Calculated properties

With r2SCAN, we obtain for Co$_3$Ni$_2$Si$_5$ in No. 12 a density of states within about 0.2 eV of the Fermi energy of 0.442 states/eV per atom. With r2SCAN, we obtain for V$_3$Co in No. 223 (+1% biaxial strain in the (110) plane) a density of states within about 0.2 eV of the Fermi energy of 0.657 states/eV per atom, a strain energy per atom of 3.069 meV per atom and a mean in-plane normal stress in the tension-positive convention of 3.915 GPa.